| Crystal | Symmetry | Case | Method | Remark | Result |
|---|---|---|---|---|---|
| PtPdCa2O6 | P312 | - | LDA | doubtful | mean electron effective mass 1.61 m_e |
| Ni2Co2Fe | R-3m | - | SevenNet-l3i5 (machine-learned potential) | - | formation energy 0.0 eV/atom |
| Hg4SSe3 | P3m1 | sulfur-site antimony, 1 in 4 | PBEsol | - | substitution energy 1.1 eV |
| Ag5Au | P-62m | - | HSE06 | - | density of states within about 0.4 eV of the Fermi level 0.247 states/eV per atom |
| Ti3Zn2Ga | P4/mmm | (110) surface, 5.9 Å film | r2SCAN | - | surface energy 1.8 J/m2 |
| Sn6CuAu2Ni3 | P-31m | - | PBEsol | - | lowest optical phonon at the zone centre (negative if imaginary) 48.96 cm⁻¹ |
| MnFeAl2 | - | (110) film, about 8 Å thick, with Ti for the outermost Al | PBEsol | - | mean distance to the nearest neighbour 2.446 Å; height between the outermost atoms 6.201 Å; distance from a replaced site to the nearest atom of the rest of the film 2.427 Å |
| P4SeS5 | P1 | - | HSE06+D3 | - | calculated band gap 3.1 eV |
| (11-20) Al5NiCo2Ru2 surface | R-3m | 8.2 Å film | HSE12s | - | work function 4.7 eV |
| (1 0 0) TaZr2Si2 surface | P4/mbm | 6.8 Å film | PBEsol | - | surface energy 2.8 J/m2 |
| Cu4Pd4Pt | I4/mmm | - | PET-OMAD-S (machine-learned potential) | - | volume 13 Å³/atom |
| (1 1 0) SnAuMg2 surface | P4/mmm | 9.2 Å film | HSE03+SOC | doubtful: it includes the strain energy of another functional's geometry | surface energy 0.6 J/m2 |
| MgCdIn4O8 | C2/m | neutral O vacancy (next to 1 Cd, 2 In and 1 Mg), 28-atom cell, from the pure elements | MACE-MPA-0 (machine-learned potential) | - | formation energy 3.6 eV |
| MoTa3 | - | thin film exposing the (001) face, about 11 Å thick ({332} on the underlying cubic axes), with Hf for the outermost Ta | r2SCAN | - | density of states within about 0.2 eV of the Fermi level 0.911 states/eV per atom |
| Ru4Zn2SnGe | P4/mmm | neutral Zn-on-Ge antisite, 32-atom cell, from the pure elements | PBEsol | - | formation energy 1.2 eV |
| (1 0 0) AlIn4P2Sb3 surface | C2 | 9.7 Å film | PBEsol+D3 | - | calculated band gap 0.9 eV |
| scheelite-type calcium molybdate | - | calcium-site tellurium, 1 in 8 | HSE06 | doubtful | substitution energy 9.0 eV |
| tetragonal diplatinum silicide | - | silicon-site magnesium, 1 in 8 | r2SCAN | - | lattice constant a 4.038 Å; lattice constant c 5.711 Å; mean distance from the doped site to its 8 nearest neighbours 2.552 Å; change in volume per atom 0.493 % |
| FeSb2O6 | P42/mnm | - | r2SCAN | - | volume 11 Å³/atom |
| molybdenum diarsenide | C2/m | molybdenum-site calcium, 16.7% Ca | HSE06 | - | density of states within about 0.4 eV of the Fermi level 0.202 states/eV per atom |
| (0 0 1) Cu6Au5Pt surface | Immm | 17.7 Å film | PBEsol | - | density of states within about 0.2 eV of the Fermi level 0.273 states/eV per atom |
| Rh2Mn3Se8 | C2/m | rhodium-site iridium, 1 in 4 | r2SCAN+rVV10 | not the ground state | density of states within about 0.4 eV of the Fermi level 0.274 states/eV per atom; spin polarisation near the Fermi level 51.36 %; net spin moment of the cell 22 μB; largest spin moment on one atom 4.471 μB |
| Ga2Ca2O5 | Ima2 | calcium-site manganese, 1 in 8 | HSE06 | - | calculated widest gap near the Fermi level 3.468 eV; calculated gap between filled and empty levels 3.468 eV; net spin moment of the cell 5 μB; largest spin moment on one atom 4.405 μB |
| Pb2SeTe | C2/m | lead-site indium (site 2 of 2), 1 in 18 | r2SCAN | doubtful: the cells may differ in a second way, such as a distortion that only some of them made, so their differences needn't come from the stated change | lattice constant a 7.762 Å; lattice constant b 13.49 Å; lattice constant c 7.858 Å; mean distance from the doped site to its 6 nearest neighbours 3.149 Å; change in volume per atom 0.355 % |
| Hg2AgI5 | P1 | neutral vacancy on the silver sublattice, 32-atom cell, from the pure elements | optB88-vdW | doubtful: it includes the strain energy of another functional's geometry | formation energy 0.9 eV |
| (1 0 0) MoTi3C4 surface | I4/mmm | 4.3 Å film | HSE06 | doubtful: it includes the strain energy of another functional's geometry | surface energy 1.8 J/m2 |
| Fe3VTa2 | R-3m | neutral tantalum antisite on the vanadium site, 24-atom cell | r2SCAN | doubtful | density of states within about 0.4 eV of the Fermi level 0.811 states/eV per atom; spin polarisation near the Fermi level 14.30 %; net spin moment of the cell 22.2 μB; largest spin moment on one atom 2.289 μB |
| CrIrSc2O8 | Cmmm | neutral vacancy on the oxygen sublattice (next to 1 Cr and 2 Sc), 24-atom cell | HSE06 | - | density of states within about 0.4 eV of the Fermi level 0.144 states/eV per atom; spin polarisation near the Fermi level -50.95 %; net spin moment of the cell 6 μB; largest spin moment on one atom 1.796 μB |
| (0 1 0) SnGe4C surface | Cm | 5.7 Å film | LDA | - | work function 4.9 eV |
| ZnNiCoZr | F-43m | neutral vacancy on the zirconium sublattice, 32-atom cell, from the pure elements | HSE06 | doubtful: it includes the strain energy of another functional's geometry | formation energy 3.2 eV |
| Nb2Ti | I4/mmm | - | MS0 | - | density of states within about 0.4 eV of the Fermi level 1.546 states/eV per atom |
| hexagonal YH3O3 | - | yttrium-site barium, 1 in 4 | r2SCAN | - | lattice constant a 6.399 Å; lattice constant c 3.674 Å; mean distance from the doped site to its 15 nearest neighbours 2.796 Å; change in volume per atom 8.491 % |